Simulation summary

formula & case & theory & remark & result \\
\hline
rhombohedral BaTiO3 & argon interstitial (Ar_i) & HSE & the guest may have taken a host atom's site & nearest-neighbour distance d_NN of Ar (neighbour: O), charge +3 2.38 Å; nearest-neighbour distance d_NN of Ar (neighbour: O), charge +2 2.33 Å; nearest-neighbour distance d_NN of Ar (neighbour: Ti), charge 0 2.45 Å \\
cubic In2O3 & argon interstitial (Ar_i) & HSE & this charge state isn't settled & nearest-neighbour distance d_NN of Ar (neighbour: O), charge +3 2.44 Å; nearest-neighbour distance d_NN of Ar (neighbour: O), charge +1 2.48 Å; nearest-neighbour distance d_NN of Ar (neighbour: O), charge 0 2.51 Å \\
β-Ga2O3 & argon interstitial (Ar_i) & DD-RSH-CAM & - & nearest-neighbour distance d_NN of Ar (neighbour: O), charge 0 2.29 Å \\